hafnium niobium nitride (HfNbN$_2$) in Pbcm was studied in HSE (remark: doubtful: it includes the strain energy of another functional's geometry), where its formation energy equals -1.48 eV/atom.
Within GGA-PBEsol, NbNi$_2$Al$_5$ intermetallic in I4/mmm is found to have a formation energy of -0.53 eV/atom.
francium osmium fluoride (FrOsF$_6$) in R-3 was studied in r²SCAN, where its formation energy equals -2.41 eV/atom.
InGa4Sb5 in Imm2 was studied in HSE, where its formation energy equals -0.24 eV/atom.
Within rVV10, NbSn2Se2S4 in C2/m is found to have a formation energy of -0.58 eV/atom.
Ag$_2$Zn$_3$Ga$_2$ intermetallic in C2/m was studied in GGA-PBEsol (remark: doubtful: it relaxed to a cell whose proportions differ from the given one's by over 8%), where its formation energy equals 0.00 eV/atom.
Zr2Sn2FeNi in P4212 was studied in GGA-PBEsol, where its formation energy equals -0.45 eV/atom.
Within PET-OMat-S (machine-learned potential), Nb4Se3S3 in Pm is found to have a formation energy of -0.94 eV/atom.